Within r2SCAN, PdPS (P213) is found to have an energy width of the hyperbolic regime of 0.00 eV, a C* (CIE L*C*h) of 11, a lightness in CIE L*a*b* colour space of 67, an a* of 2, a b* of -11 and a plasma energy (minimum over polarisation directions) of 2.89 eV.
Within r2SCAN, PdPt2In6 (P-3m1) is found to have an energy width of the hyperbolic regime of 0.00 eV, a C* (CIE L*C*h) of 20, a lightness in CIE L*a*b* colour space of 82, an a* of 10, a b* of 17 and a plasma energy (minimum over polarisation directions) of 7.34 eV.